Calculated properties

[ωB97X-D3(BJ)] gaseous Co(CO)2⁺, triplet, cation of: dicarbonylcobalt: zero-point energy = 0.426 eV, lowest harmonic wavenumber = 74 cm-1, highest harmonic wavenumber = 2337 cm-1
[ωB97X-D3(BJ)] gaseous WCp(CO), name: carbonyl(cyclopentadienyl)tungsten (remark: a ground state's spin is unsure): zero-point energy = 2.514 eV
[ωB97X-D3(BJ)] gaseous SbH2Et⁻, doublet, anion of: ethyldihydridoantimony (remark: the ion is at best metastable): zero-point energy = 2.020 eV
[ωB97X-D3(BJ)] gaseous TiH4, name: titanium tetrahydride: zero-point energy = 0.613 eV, lowest harmonic wavenumber = 513 cm-1, highest harmonic wavenumber = 1854 cm-1
[ωB97X-D3(BJ)] gaseous WCl5(OEt)⁻, doublet, anion of: pentachloro(ethoxo)tungsten: zero-point energy = 2.105 eV
[ωB97X-D3(BJ)] gaseous Zr(NH2)(NMe2)2⁻, singlet, anion of: amidobis(dimethylamido)zirconium: zero-point energy = 5.013 eV
[ωB97X-D3(BJ)] gaseous TMDSO, name: 1,1,3,3-tetramethyldisiloxane: zero-point energy = 4.659 eV
[ωB97X-D3(BJ)] gaseous Hnacnac, name: N,N'-dimethyl-2,4-pentanediimine (enamine): zero-point energy = 5.580 eV
[ωB97X-D3(BJ)] gaseous SnMe3(OAc), name: (acetato)trimethyltin: zero-point energy = 4.364 eV
[ωB97X-D3(BJ)] gaseous Si(vinyl)Cl2, name: dichloro(vinyl)silicon: zero-point energy = 1.265 eV, lowest harmonic wavenumber = 86 cm-1, highest harmonic wavenumber = 3240 cm-1
[ωB97X-D3(BJ)] gaseous AlEtCl⁺, singlet, cation of: chloro(ethyl)aluminium: zero-point energy = 1.827 eV
[ωB97X-D3(BJ)] gaseous AlO2⁻, singlet, anion of: aluminium dioxide: zero-point energy = 0.158 eV